Calculated properties

Compound & Space group & System & Method & Remark & Result \\
\hline
monoclinic Cu1 O6 Pt1 Sr3 & C2/c, no. 15 & - & DFT-r2SCAN & - & average phonon frequency of the Sr atoms 146 cm⁻¹; average phonon frequency of the Cu atoms 205 cm⁻¹; average phonon frequency of the Pt atoms 198 cm⁻¹; average phonon frequency of the O atoms 404 cm⁻¹ \\
hexagonal N2 W1 Zn1 & P6$_{3}$/mmc, no. 194 & p-type carriers & r2SCAN with spin–orbit coupling & The undoped crystal's own electrons and holes change the coefficient by 10 μV/K or more up to 10¹⁸ per cm³ at 600 K and up to 10¹⁹ at 900 K, and the second set's often at heavier doping and lower temperature too. Those values, of which some even have their sign reversed, hang on the gap, and on giving electrons and holes the same relaxation time. r2SCAN usually makes a gap too narrow. HSE06 gives these bands a gap of 0.95 eV & S at carrier concentration 1e+18 cm⁻³ and T = 600 K 189 uV/K; S at carrier concentration 1e+19 cm⁻³ and T = 600 K 324 uV/K; S at carrier concentration 1e+20 cm⁻³ and T = 600 K 154 uV/K \\
tetragonal As1 Cd1 K1 & P4/nmm, no. 129 & - & r2SCAN and r2SCAN+rVV10 & - & highest LO frequency of the IR-active modes 190 cm⁻¹ \\
monoclinic ordered PbZr$_{0.75}$Ti$_{0.25}$O$_{3}$ & Pm, no. 6 & - & DFT-r2SCAN & signs depend on the cell's orientation & piezoelectric matrix element d$_{31}$ (strain-charge form) -69.9 pC/N; piezoelectric matrix element d$_{32}$ (strain-charge form) 17.1 pC/N; piezoelectric matrix element d$_{33}$ (strain-charge form) 61.1 pC/N; piezoelectric matrix element d$_{35}$ (strain-charge form) -2.8 pC/N \\
hexagonal Co3 Mg2 O8 & P6$_{3}$mc, no. 186 & - & r2SCAN+U & - & square root of the per-axis mean-square displacement (MSD) of Mg at 0 K 0.049 angstrom; square root of the per-axis mean-square displacement (MSD) of Co at 0 K 0.033 angstrom; square root of the per-axis mean-square displacement (MSD) of O at 0 K 0.050 angstrom \\
rock-salt YP & Fm-3m & holes & r2SCAN with spin–orbit coupling & The undoped crystal's own electrons and holes change the coefficient by 10 μV/K or more up to 10²⁰ per cm³ at 300 K, up to 10²⁰ at 600 K and up to 10²¹ at 900 K, and the second set's often at heavier doping and lower temperature too. Those values, of which some even have their sign reversed, hang on the overlap, and on giving electrons and holes the same relaxation time. r2SCAN can close a real gap. HSE06 gives these bands no gap & S at carrier concentration 1e+18 cm⁻³ and T = 900 K -16 uV/K; S at carrier concentration 1e+19 cm⁻³ and T = 900 K -15 uV/K; S at carrier concentration 1e+20 cm⁻³ and T = 900 K -9 uV/K; S at carrier concentration 1e+21 cm⁻³ and T = 900 K 43 uV/K \\
trigonal K1 Na1 O4 S1 & P3m1, no. 156 & electron carriers & HSE06 with spin–orbit coupling & - & maximum PF/τ at 300 K 3.1 ×10¹⁰ W/(m K² s); maximum PF/τ at 600 K 8.6 ×10¹⁰ W/(m K² s); maximum PF/τ at 900 K 15 ×10¹⁰ W/(m K² s) \\
tetragonal Al1 Cu1 Mg2 Se4 & I$\bar{4}$2m, no. 121 & - & DFT-r2SCAN & - & high-frequency relative permittivity 5.40; ionic contribution to the dielectric constant 2.25; index of refraction 2.32; birefringence 0.065; reflectivity below the band gap 0.159; high-frequency polarizability α$_{∞}$ 27.1 Å³ per formula unit \\